Computed values

When an interstitial fluorine impurity just beneath the (111) face of molybdenum (weakest-bound F at 9.7 atoms/nm² (5/cell), most stable site at 2.15–4.3 Å depth, others still adsorbed) is calculated with rev-vdW-DF2 (remark: metastable, as a structure with another adatom moved lies lower), the F height above the topmost atoms of the clean surface is -3.63 Å, the r(F–nearest Mo) is 2.04 Å, the r(F···F) to the closest other F in the layer is 5.49 Å and the F Bader charge is -0.81 e.
When F adsorbed on Al-terminated NiAl(100) (F adlayer at 10.6 at./nm² (7 at./cell), energetically preferred site of the most weakly held atom, rest of the layer still on the surface) is calculated with rev-vdW-DF2 (remark: metastable, as a structure with a displaced host atom lies lower), the F height above the topmost atoms of the clean surface is 1.71 Å, the r(F–nearest Al) is 1.69 Å, the r(F···F) to the closest other F in the layer is 3.09 Å and the F Bader charge is -0.84 e.
When the TS geometry for migration of atomic fluorine into the CoSi₂(110) surface terminated by both Co and Si (F areal density 1.2 nm⁻², path endpoints: lowest-energy subsurface sites ≤ 2.15 Å and 2.15–4.3 Å deep) is calculated with rev-vdW-DF2, the F height above the topmost atoms of the clean surface is -1.29 Å, the r(F–nearest Si) is 1.77 Å, the r(F–nearest Co) is 1.91 Å and the F Bader charge is -0.92 e.
We ran rev-vdW-DF2 on the F in-diffusion saddle point at the (111)-oriented Pd surface (the most weakly bound atom of an adsorbed layer of 5.0 F atoms/nm² (3 per cell), with the others left on the surface, between its most stable site on the surface and that 2.15 to 4.3 Å deep) (remark: the saddle leads to a state with a displaced host atom) and found that its F height above the topmost atoms of the clean surface is -2.06 Å, its r(F–nearest Pd) is 2.28 Å, its r(F···F) to the closest other F in the layer is 4.31 Å and its F Bader charge is -0.64 e.